DFT results

compound & space group & case & theory & result \\
\hline
half-Heusler HfNiSn & F-43m & (110) surface, 10.8 Å film & DFT-PBEsol & E$_{vac}$ − E$_F$ 4.3 eV \\
IrPdGe & P4/nmm & (100) surface, 3.9 Å film & DFT-PBEsol & D(E) averaged from about 0.2 eV below to about 0.2 eV above E$_F$ 0.940 states/eV per atom \\